First-principles data

transition-state theory on r²SCAN+rVV10 predicts that (cyclopentadienyl)tris(dimethylamido)hafnium adsorbed on a full inhibitor layer of butylphosphonic acid (bound by BuPO3H2 + OH* → PC4H10O3* + H2O; 3.4 per nm²) on a-SiO2 with an OH site density of 4.1 sites/nm² (1.45 nm² cell, gas at 10 Pa) (remark: not checked against measurements; one patch of a glass that a learned potential made; the slab has a lower form; with estimated vibrations) has a log10 of the equilibrium fractional coverage by the intact molecule, ignoring reactions (250 °C) of -9.4.